A Ga atom (bonded to 4 O; 2.47 Å from the defect) at interstitial H (charge -1; as a hydroxyl; nearest metals Ga at 2.4 Å, Ga at 2.4 Å, Ga at 2.5 Å, Ga at 2.7 Å and In at 2.9 Å) in amorphous indium-gallium oxide (1:2 In:Ga) was studied in r2SCAN meta-GGA (remark: such values missed their lab check; a learned potential made the glass; metals trap two of the electrons, and in HSE06 such forms are almost never as stable as charge +1; includes a lasting rearrangement of the glass), where its C_Q(⁷¹Ga) equals -11.2 MHz and its EFG asymmetry parameter η equals 0.81. A Ga atom (bonded to 4 O; 3.75 Å from the defect) at interstitial H (charge -1; as H on metal; nearest metals Ga at 1.6 Å, Ga at 2.9 Å, In at 3.4 Å, In at 3.4 Å and Ga at 3.5 Å) in amorphous In-Ga oxide (In:Ga = 1:5) was studied in HSE06 on r2SCAN geometries (remark: such values missed their lab check; a learned potential made the glass; usually not the lowest form at this charge), where its C_Q(⁷¹Ga) equals -15.7 MHz. A Ga atom (bonded to 5 O; 3.75 Å from the defect) at interstitial H (charge -1; as a hydroxyl; nearest metals Ga at 2.4 Å, Ga at 2.6 Å, Ga at 2.8 Å, Ga at 2.8 Å and Ga at 2.9 Å) in am-Ga₂O₃ was studied in HSE06 on r2SCAN geometries (remark: such values missed their lab check; a learned potential made the glass; metals trap two of the electrons), where its C_Q(⁷¹Ga) equals 17.5 MHz. Within LAK on r2SCAN geometries, a Ga atom (bonded to 4 O at 1.85 to 1.88 Å) in amorphous gallium-zinc oxide (5:1 Ga:Zn) (quenched structure 6, no defects) (remark: such values missed their lab check; a learned potential made the glass) is found to have a C_Q(⁷¹Ga) of 13.5 MHz. A Ga atom (bonded to 4 O; 3.73 Å from the defect) at interstitial H (charge +1; as a hydroxyl; nearest metals Ga at 2.3 Å, Ga at 2.4 Å, Zn at 2.5 Å, Zn at 2.6 Å and Ga at 3.1 Å) in amorphous multicomponent oxide with In, Ga and Zn cations in a mole ratio of 1:4:1 was studied in HSE06 on r2SCAN geometries (remark: such values missed their lab check; a learned potential made the glass), where its C_Q(⁷¹Ga) equals -12.4 MHz. A Ga atom (with a share of the trapped electrons; neighbours O at 1.85, 1.90 and 1.94 Å; H at 1.94 Å; nearest metal Ga at 2.45 Å; 1.68 Å from the defect) at an O vacancy holding one H (charge -1; as H on metal; the missing O was bonded to 3 Ga; nearest metals Ga at 1.7 Å, Ga at 1.8 Å, Ga at 2.2 Å, Zn at 2.9 Å and Ga at 3.1 Å) in amorphous gallium-zinc oxide (2:1 Ga:Zn) was studied in r2SCAN meta-GGA (remark: such values missed their lab check; a learned potential made the glass; metals trap two of the electrons), where its C_Q(⁷¹Ga) equals -23.1 MHz and its EFG asymmetry parameter η equals 0.47. Within HSE06 on r2SCAN geometries, a Ga atom (with a share of the trapped electrons; neighbours O at 1.86, 1.90 and 1.94 Å; nearest metal Ga at 2.49 Å; 3.08 Å from the defect) at interstitial H (charge -1; as a hydroxyl; nearest metals Ga at 2.5 Å, Zn at 2.6 Å, Zn at 2.8 Å, Zn at 2.8 Å and Ga at 3.1 Å) in amorphous gallium-zinc oxide (1:1 Ga:Zn) (remark: such values missed their lab check; a learned potential made the glass; metals trap two of the electrons; includes a lasting rearrangement of the glass; the sign means little, as η is near 1) is found to have a C_Q(⁷¹Ga) of 15.6 MHz and an EFG asymmetry parameter η of 0.82.